DFT results

[PBE+D3(BJ)] Ag2Pb3 (#164), at the lattice parameters of Ag2Sn3: electronic DOS in a window of about ±0.2 eV centered on the Fermi energy = 0.406 states/eV per atom
[r2SCAN meta-GGA] Ag2GeO4Pb (#164), external pressure of 2 GPa: electronic DOS in a window of about ±0.2 eV centered on the Fermi energy = 0.359 states/eV per atom
[PBE+U] Ag2GeNiO4 (#25): electronic DOS in a window of about ±0.2 eV centered on the Fermi energy = 0.244 states/eV per atom, spin polarization ratio near the Fermi energy = 39.83 %, largest local spin magnetic moment μ_spin = 1.531 μB
[DFT-LDA] Ba2FeMoSe6 (#87) (remark: doubtful: the average over energy may be far from the value at the Fermi level itself, and can even change the other way): electronic DOS in a window of about ±0.2 eV centered on the Fermi energy = 0.573 states/eV per atom
[DFT (PBEsol)] MnP-type NiSi (Pnma), +1.6% biaxial strain in the (001) plane, other dimensions held (remark: doubtful: the k-mesh, or the interpolation on it, may be too coarse): electronic DOS in a window of about ±0.2 eV centered on the Fermi energy = 0.269 states/eV per atom
[DFT (PBEsol)] FeLa2S6Ti (#225), external pressure of 1.5 GPa (remark: doubtful): electronic DOS in a window of about ±0.2 eV centered on the Fermi energy = 0.235 states/eV per atom
[DFT (PBE)] MoNbSSe3 (#156): electronic DOS in a window of about ±0.2 eV centered on the Fermi energy = 0.467 states/eV per atom
[r2SCAN meta-GGA] FeSiZn2 (#225), external pressure of 12 GPa: electronic DOS in a window of about ±0.2 eV centered on the Fermi energy = 0.391 states/eV per atom, spin polarization ratio near the Fermi energy = -13.82 %, largest local spin magnetic moment μ_spin = 1.959 μB